Experimentally, EuK2GeSe5 (P21/c) has a band gap of 1.84 eV (monoclinic).
Task: estimate the HSE06 result for EuK2GeSe5 (P21/c) (at the r2SCAN+rVV10 geometry).
Answer: calculated minimum direct band gap 1.66 eV

Task: estimate the HSE06 result for BaV6O11 (P63/mmc).
Answer: calculated minimum direct band gap 1.74 eV

Q: What does G0W0 from r2SCAN, plus r2SCAN's shift by spin-orbit coupling give for CsNbB2O6 (Pmn21) (on the r2SCAN structure)?
A: The calculated minimum direct band gap is 6.11 eV.

When ZnGa2Se4 (I-4) is measured, the band gap is 2.2 eV (defect chalcopyrite, 298 K, approximate).
Task: estimate the TASK result for defect chalcopyrite ZnGa2Se4 (I-4) (on the r2SCAN structure).
Answer: calculated minimum direct band gap 2.85 eV